Relaxed structures from a DFT study of atomic H adsorbed on Al/Rh-terminated RhAl(110) precovered with 15.8 Al per nm²

They can include metastable forms and reference structures, such as a clean host or a free molecule. Learned potentials proposed many of the starting structures, and made any amorphous part.

A slab (Al48HRh32), relaxed in rev-vdW-DF2 with the first 32 atoms held:
81
Lattice="10.3569 0 0 -3.4523 9.7646 0 0 0 25" pbc="T T F"
Rh 0.863 1.221 6
Al 3.452 1.221 6
Rh 6.042 1.221 6
Al 8.631 1.221 6
Al 0 3.662 6
Rh 2.589 3.662 6
Al 5.178 3.662 6
Rh 7.768 3.662 6
Rh -0.863 6.103 6
Al 1.726 6.103 6
Rh 4.315 6.103 6
Al 6.905 6.103 6
Al -1.726 8.544 6
Rh 0.863 8.544 6
Al 3.452 8.544 6
Rh 6.042 8.544 6
Al 0 0 8.114
Rh 2.589 0 8.114
Al 5.178 0 8.114
Rh 7.768 0 8.114
Rh -0.863 2.441 8.114
Al 1.726 2.441 8.114
Rh 4.315 2.441 8.114
Al 6.905 2.441 8.114
Al -1.726 4.882 8.114
Rh 0.863 4.882 8.114
Al 3.452 4.882 8.114
Rh 6.042 4.882 8.114
Rh -2.589 7.324 8.114
Al 0 7.324 8.114
Rh 2.589 7.324 8.114
Al 5.179 7.324 8.114
Rh 0.833 1.232 10.201
Al 3.458 1.227 10.206
Rh 6.058 1.213 10.222
Rh 2.589 3.662 10.19
Rh 7.767 3.662 10.238
Rh -0.88 6.11 10.222
Al 1.721 6.096 10.205
Rh 4.346 6.091 10.201
Al -1.741 8.533 10.241
Rh 0.863 8.544 10.178
Rh 6.042 8.544 10.241
Al 3.467 8.555 10.241
Al 8.626 1.221 10.293
Al -0.014 3.659 10.255
Al 5.192 3.665 10.255
Al 6.909 6.103 10.293
Rh 2.587 0.031 12.269
Al 10.337 0.033 12.33
Rh 4.295 2.432 12.341
Al 6.914 2.408 12.331
Al 1.722 2.451 12.299
Al -1.736 4.915 12.332
Rh 0.882 4.892 12.34
Al 3.456 4.872 12.299
Rh 2.591 7.292 12.268
Al 5.198 7.29 12.328
Al 0.018 7.379 12.332
Al 1.709 9.709 12.332
Rh -0.851 2.47 12.482
Rh 6.028 4.854 12.482
Rh -2.56 7.362 12.502
Rh 4.287 9.726 12.501
Al 3.563 1.08 14.429
Al 1.616 6.244 14.428
Al 3.584 7.96 14.536
Al -1.855 9.127 14.538
Al 5.375 3.066 14.598
Al -0.195 4.256 14.599
Al 0.594 1.802 14.828
Al 2.59 3.661 14.766
Al 4.585 5.52 14.829
Al 6.313 0.616 14.878
Al 8.248 2.447 14.887
Al 7.285 4.879 14.892
Al -1.136 6.705 14.874
Al 6.526 7.352 14.92
Al 5.556 9.739 14.926
Al 0.86 8.544 15.763
H 0.856 8.544 17.367

A slab (Al48HRh32), relaxed in rev-vdW-DF2 with the first 32 atoms held:
81
Lattice="10.3569 0 0 -3.4523 9.7646 0 0 0 25" pbc="T T F"
Rh 0.863 1.221 6
Al 3.452 1.221 6
Rh 6.042 1.221 6
Al 8.631 1.221 6
Al 0 3.662 6
Rh 2.589 3.662 6
Al 5.178 3.662 6
Rh 7.768 3.662 6
Rh -0.863 6.103 6
Al 1.726 6.103 6
Rh 4.315 6.103 6
Al 6.905 6.103 6
Al -1.726 8.544 6
Rh 0.863 8.544 6
Al 3.452 8.544 6
Rh 6.042 8.544 6
Al 0 0 8.114
Rh 2.589 0 8.114
Al 5.178 0 8.114
Rh 7.768 0 8.114
Rh -0.863 2.441 8.114
Al 1.726 2.441 8.114
Rh 4.315 2.441 8.114
Al 6.905 2.441 8.114
Al -1.726 4.882 8.114
Rh 0.863 4.882 8.114
Al 3.452 4.882 8.114
Rh 6.042 4.882 8.114
Rh -2.589 7.324 8.114
Al 0 7.324 8.114
Rh 2.589 7.324 8.114
Al 5.179 7.324 8.114
Rh 0.851 1.226 10.198
Al 3.463 1.236 10.219
Rh 6.056 1.219 10.225
Al -0.014 3.648 10.237
Rh 2.596 3.66 10.197
Rh 7.762 3.66 10.237
Rh -0.888 6.111 10.209
Al 1.731 6.111 10.218
Rh 4.328 6.097 10.226
Al -1.732 8.534 10.229
Rh 0.868 8.545 10.192
Rh 6.051 8.531 10.231
Al 8.631 1.221 10.273
Al 5.187 3.664 10.271
Al 6.903 6.094 10.288
Al 3.461 8.546 10.259
Al -0.01 0.034 12.276
Rh 2.598 0.011 12.286
Al 1.724 2.449 12.313
Al 6.922 2.417 12.332
Al -1.729 4.891 12.319
Rh 0.859 4.885 12.282
Al 3.45 4.869 12.306
Al 0.014 7.329 12.294
Al 5.181 7.297 12.303
Al 1.741 9.756 12.296
Rh 4.295 2.443 12.399
Rh 2.564 7.323 12.379
Rh -0.845 2.445 12.462
Rh 6.053 4.87 12.505
Rh -2.547 7.36 12.518
Rh 4.335 9.743 12.452
Al 3.601 0.97 14.482
Al -0.129 4.125 14.517
Al 1.847 5.863 14.457
Al -1.932 9.061 14.453
Al 5.498 2.872 14.703
Al 3.771 7.74 14.667
Al 1.146 8.319 14.732
Al 6.465 0.452 14.782
Al 2.771 3.412 14.79
Al -1.013 6.587 14.751
Al 6.482 7.15 14.771
Al 5.643 9.627 14.836
Al 0.653 1.72 14.876
Al 8.327 2.34 14.885
Al 7.383 4.771 14.91
Al 4.661 5.281 14.852
H -1.564 8.002 15.759

A slab (Al48HRh32), relaxed in rev-vdW-DF2 with the first 32 atoms held:
81
Lattice="10.3569 0 0 -3.4523 9.7646 0 0 0 25" pbc="T T F"
Rh 0.863 1.221 6
Al 3.452 1.221 6
Rh 6.042 1.221 6
Al 8.631 1.221 6
Al 0 3.662 6
Rh 2.589 3.662 6
Al 5.178 3.662 6
Rh 7.768 3.662 6
Rh -0.863 6.103 6
Al 1.726 6.103 6
Rh 4.315 6.103 6
Al 6.905 6.103 6
Al -1.726 8.544 6
Rh 0.863 8.544 6
Al 3.452 8.544 6
Rh 6.042 8.544 6
Al 0 0 8.114
Rh 2.589 0 8.114
Al 5.178 0 8.114
Rh 7.768 0 8.114
Rh -0.863 2.441 8.114
Al 1.726 2.441 8.114
Rh 4.315 2.441 8.114
Al 6.905 2.441 8.114
Al -1.726 4.882 8.114
Rh 0.863 4.882 8.114
Al 3.452 4.882 8.114
Rh 6.042 4.882 8.114
Rh -2.589 7.324 8.114
Al 0 7.324 8.114
Rh 2.589 7.324 8.114
Al 5.179 7.324 8.114
Rh 0.866 1.216 10.209
Rh 6.041 1.224 10.219
Al 8.625 1.226 10.248
Al -0.006 3.655 10.238
Rh 2.589 3.668 10.22
Rh 7.766 3.663 10.222
Rh -0.858 6.091 10.21
Rh 4.308 6.109 10.222
Al -1.731 8.538 10.232
Rh 0.878 8.538 10.217
Rh 6.039 8.544 10.215
Al 3.454 1.231 10.251
Al 5.171 3.669 10.25
Al 1.726 6.106 10.252
Al 6.898 6.104 10.251
Al 3.447 8.55 10.252
Al 5.146 0.047 12.303
Al 10.331 0.017 12.28
Al 1.705 2.427 12.282
Al 6.864 2.473 12.295
Al 3.424 4.92 12.315
Al 8.599 4.904 12.304
Al -0.041 7.335 12.264
Al 5.144 7.357 12.29
Rh 7.767 0.001 12.419
Rh -0.857 2.432 12.421
Rh 4.314 2.471 12.433
Rh 0.874 4.849 12.413
Rh 6.034 4.895 12.419
Rh -2.574 7.31 12.407
Rh -0.842 9.732 12.379
Rh 2.568 7.326 12.485
Al 1.121 6.331 14.445
Al 2.93 1.441 14.476
Al 8.063 1.63 14.548
Al 6.343 6.523 14.526
Al -2.257 8.904 14.501
Al -0.585 4.029 14.577
Al 2.903 9.14 14.616
Al 4.548 4.223 14.671
Al 0.269 1.583 14.816
Al 1.952 3.799 14.797
Al 7.138 4.091 14.786
Al 5.459 8.979 14.834
Al 5.452 1.835 14.893
Al -1.483 6.488 14.94
Al 3.717 6.737 14.859
Al 0.303 8.817 14.891
H 2.188 6.241 15.76

A slab (Al48HRh32), relaxed in rev-vdW-DF2 with the first 32 atoms held:
81
Lattice="10.3569 0 0 -3.4523 9.7646 0 0 0 25" pbc="T T F"
Rh 0.863 1.221 6
Al 3.452 1.221 6
Rh 6.042 1.221 6
Al 8.631 1.221 6
Al 0 3.662 6
Rh 2.589 3.662 6
Al 5.178 3.662 6
Rh 7.768 3.662 6
Rh -0.863 6.103 6
Al 1.726 6.103 6
Rh 4.315 6.103 6
Al 6.905 6.103 6
Al -1.726 8.544 6
Rh 0.863 8.544 6
Al 3.452 8.544 6
Rh 6.042 8.544 6
Al 0 0 8.114
Rh 2.589 0 8.114
Al 5.178 0 8.114
Rh 7.768 0 8.114
Rh -0.863 2.441 8.114
Al 1.726 2.441 8.114
Rh 4.315 2.441 8.114
Al 6.905 2.441 8.114
Al -1.726 4.882 8.114
Rh 0.863 4.882 8.114
Al 3.452 4.882 8.114
Rh 6.042 4.882 8.114
Rh -2.589 7.324 8.114
Al 0 7.324 8.114
Rh 2.589 7.324 8.114
Al 5.179 7.324 8.114
Rh 0.863 1.221 10.239
Rh 6.042 1.221 10.191
Rh 7.798 3.65 10.201
Rh 2.572 3.669 10.222
Al 5.173 3.656 10.205
Rh -0.863 6.103 10.241
Al 1.711 6.092 10.241
Rh 4.315 6.103 10.179
Al 6.92 6.114 10.241
Rh 6.058 8.537 10.222
Rh 0.833 8.555 10.201
Al 3.458 8.55 10.206
Al 3.438 1.217 10.254
Al 8.644 1.223 10.255
Al 0.005 3.662 10.293
Al -1.731 8.544 10.293
Al 5.174 0.011 12.3
Al 6.908 2.431 12.3
Al 1.716 2.474 12.332
Rh 4.334 2.452 12.339
Al -1.705 4.849 12.329
Al 3.47 4.938 12.333
Rh 6.044 4.851 12.268
Al 5.161 7.267 12.332
Al -0.019 7.356 12.329
Rh 2.587 7.355 12.269
Al 6.915 9.732 12.332
Rh 4.295 9.755 12.342
Rh 2.602 0.028 12.482
Rh 9.481 2.413 12.483
Rh 0.893 4.92 12.501
Rh 7.739 7.285 12.501
Al 5.071 3.798 14.427
Al 3.566 8.399 14.43
Al 7.038 5.515 14.538
Al 1.598 6.685 14.538
Al 8.83 0.622 14.601
Al 3.259 1.814 14.597
Al 6.048 1.217 14.768
Al 8.041 3.077 14.827
Al 0.597 9.125 14.83
Al 1.348 0.003 14.89
Al 0.385 2.434 14.89
Al 2.32 4.263 14.879
Al -0.374 4.907 14.924
Al -1.344 7.295 14.92
Al 6.318 7.938 14.869
Al 4.325 6.099 15.761
H 4.326 6.101 17.365

A slab (Al48HRh32), relaxed in rev-vdW-DF2 with the first 32 atoms held:
81
Lattice="10.3569 0 0 -3.4523 9.7646 0 0 0 25" pbc="T T F"
Rh 0.863 1.221 6
Al 3.452 1.221 6
Rh 6.042 1.221 6
Al 8.631 1.221 6
Al 0 3.662 6
Rh 2.589 3.662 6
Al 5.178 3.662 6
Rh 7.768 3.662 6
Rh -0.863 6.103 6
Al 1.726 6.103 6
Rh 4.315 6.103 6
Al 6.905 6.103 6
Al -1.726 8.544 6
Rh 0.863 8.544 6
Al 3.452 8.544 6
Rh 6.042 8.544 6
Al 0 0 8.114
Rh 2.589 0 8.114
Al 5.178 0 8.114
Rh 7.768 0 8.114
Rh -0.863 2.441 8.114
Al 1.726 2.441 8.114
Rh 4.315 2.441 8.114
Al 6.905 2.441 8.114
Al -1.726 4.882 8.114
Rh 0.863 4.882 8.114
Al 3.452 4.882 8.114
Rh 6.042 4.882 8.114
Rh -2.589 7.324 8.114
Al 0 7.324 8.114
Rh 2.589 7.324 8.114
Al 5.179 7.324 8.114
Rh 0.87 1.222 10.236
Rh 6.033 1.224 10.197
Al 8.645 1.234 10.235
Al 5.167 3.647 10.219
Rh 2.575 3.663 10.225
Rh 7.78 3.656 10.198
Rh -0.873 6.115 10.231
Rh 4.311 6.103 10.193
Al 6.91 6.113 10.229
Rh 0.851 8.55 10.225
Al 3.448 8.536 10.218
Rh 6.066 8.536 10.209
Al 3.444 1.218 10.273
Al 0 3.66 10.273
Al 1.718 6.1 10.259
Al -1.724 8.552 10.288
Al 5.18 0.014 12.307
Rh 7.769 0.001 12.281
Al 6.907 2.436 12.311
Al 1.712 2.462 12.333
Al 8.641 4.848 12.277
Al 3.439 4.892 12.297
Rh 6.033 4.872 12.286
Al 0.001 7.346 12.303
Al 5.165 7.321 12.297
Al -3.448 9.755 12.319
Rh 4.336 2.442 12.401
Rh 0.845 4.901 12.449
Rh 2.613 7.327 12.381
Rh 2.579 0.009 12.502
Rh 9.477 2.437 12.46
Rh 7.726 7.288 12.518
Al 8.766 0.766 14.514
Al 5.031 3.918 14.486
Al 7.106 5.597 14.451
Al 3.34 8.79 14.459
Al 3.141 2.022 14.713
Al 4.036 6.335 14.736
Al 1.413 6.921 14.675
Al 5.872 1.479 14.792
Al 2.169 4.442 14.782
Al -0.46 5.035 14.834
Al -1.3 7.511 14.764
Al 6.202 8.07 14.756
Al 1.256 0.126 14.91
Al 0.31 2.555 14.876
Al 7.984 3.174 14.864
Al 0.524 9.378 14.858
H 6.755 6.653 15.762

A slab (Al48Rh32), relaxed in rev-vdW-DF2 with the first 32 atoms held:
80
Lattice="10.3569 0 0 -3.4523 9.7646 0 0 0 25" pbc="T T F"
Rh 0.863 1.221 6
Al 3.452 1.221 6
Rh 6.042 1.221 6
Al 8.631 1.221 6
Al 0 3.662 6
Rh 2.589 3.662 6
Al 5.178 3.662 6
Rh 7.768 3.662 6
Rh -0.863 6.103 6
Al 1.726 6.103 6
Rh 4.315 6.103 6
Al 6.905 6.103 6
Al -1.726 8.544 6
Rh 0.863 8.544 6
Al 3.452 8.544 6
Rh 6.042 8.544 6
Al 0 0 8.114
Rh 2.589 0 8.114
Al 5.178 0 8.114
Rh 7.768 0 8.114
Rh -0.863 2.441 8.114
Al 1.726 2.441 8.114
Rh 4.315 2.441 8.114
Al 6.905 2.441 8.114
Al -1.726 4.882 8.114
Rh 0.863 4.882 8.114
Al 3.452 4.882 8.114
Rh 6.042 4.882 8.114
Rh -2.589 7.324 8.114
Al 0 7.324 8.114
Rh 2.589 7.324 8.114
Al 5.179 7.324 8.114
Rh 0.846 1.226 10.212
Al 3.453 1.221 10.216
Rh 6.059 1.216 10.213
Al -0.012 3.653 10.247
Rh 2.589 3.662 10.188
Al 5.19 3.67 10.247
Rh 7.768 3.662 10.234
Rh -0.88 6.108 10.212
Al 1.726 6.103 10.216
Rh 4.333 6.098 10.212
Al -1.738 8.535 10.247
Rh 0.863 8.544 10.187
Rh 6.041 8.544 10.234
Al 3.464 8.553 10.247
Al 8.63 1.221 10.288
Al 6.905 6.103 10.288
Rh 2.6 0.003 12.317
Al 10.344 0.028 12.323
Rh 4.305 2.437 12.323
Al 6.917 2.414 12.328
Al 1.731 2.455 12.308
Rh 0.874 4.887 12.32
Al 3.448 4.869 12.308
Al 8.619 4.91 12.323
Al 0.005 7.337 12.309
Rh 2.579 7.32 12.32
Al 5.192 7.296 12.327
Al 1.72 9.751 12.309
Rh -0.852 2.465 12.47
Rh 6.031 4.858 12.468
Rh -2.578 7.346 12.472
Rh 4.304 9.742 12.471
Al 3.449 1.216 14.435
Al 1.728 6.098 14.435
Al 5.383 3.037 14.604
Al -0.204 4.273 14.593
Al 3.658 7.921 14.6
Al -1.932 9.154 14.59
Al 6.341 0.6 14.818
Al 0.567 1.831 14.817
Al 2.591 3.658 14.849
Al 4.616 5.481 14.813
Al -1.157 6.713 14.822
Al 0.865 8.54 14.849
Al 8.253 2.449 14.896
Al 7.287 4.862 14.88
Al 6.526 7.33 14.896
Al 5.562 9.746 14.88
